Computed values

| Compound | Symmetry | System | Method | Result |
|---|---|---|---|---|
| GaAl₇N₈ | Cm, #8 | Bi_Ga, alloy with ordered site occupancies | HSE06 | distance from the Bi atom to its nearest neighbour, N (charge -1) 2.23 Å; displacement of the Bi atom from the lattice site (charge -1) 0.27 Å; distance from the Bi atom to its nearest neighbour, N (charge -2) 2.25 Å; displacement of the Bi atom from the lattice site (charge -2) 0.37 Å |
| InAl₇N₈ | Cm, #8 | Bi_In, alloy with ordered site occupancies | HSE06 | distance from the Bi atom to its nearest neighbour, N (charge +2) 2.05 Å; displacement of the Bi atom from the lattice site (charge +2) 0.01 Å; distance from the Bi atom to its nearest neighbour, N (charge +1) 2.12 Å; displacement of the Bi atom from the lattice site (charge +1) 0.04 Å; distance from the Bi atom to its nearest neighbour, N (charge 0) 2.17 Å; displacement of the Bi atom from the lattice site (charge 0) 0.09 Å |
| wurtzite gallium mononitride | - | Bi_Ga | HSE06 | distance from the Bi atom to its nearest neighbour, N (charge +2) 2.07 Å; displacement of the Bi atom from the lattice site (charge +2) 0.01 Å; distance from the Bi atom to its nearest neighbour, N (charge +1) 2.16 Å; displacement of the Bi atom from the lattice site (charge +1) 0.02 Å; distance from the Bi atom to its nearest neighbour, N (charge 0) 2.22 Å; displacement of the Bi atom from the lattice site (charge 0) 0.06 Å |
| h-BN | P63/mmc | Bi on B's site | DD-RSH-CAM | distance from the Bi atom to its nearest neighbour, N (charge +1) 2.06 Å; displacement of the Bi atom from the lattice site (charge +1) 0.99 Å; distance from the Bi atom to its nearest neighbour, N (charge 0) 2.05 Å; displacement of the Bi atom from the lattice site (charge 0) 0.90 Å; distance from the Bi atom to its nearest neighbour, N (charge -2) 2.11 Å; displacement of the Bi atom from the lattice site (charge -2) 1.12 Å |